Calculated properties

Σ5(210) grain boundary in copper with sulfur segregated to interstitial site 1 by HSE06 (on a learned potential's structure, mesh ang: 32) => segregation energy per defect -1.09 eV, GB energy -0.33 J m⁻²
a Σ3(111) grain boundary in Mo with S in hole 1 and S in hole 3 by HSE06 (on a learned potential's structure, mesh ang: 26) => segregation energy per defect -2.48 eV
a Σ5(310) grain boundary in Cu with O for its roomy atom by DFT-r2SCAN => segregation energy per defect -0.67 eV, excess volume per unit grain boundary area 1.07 Å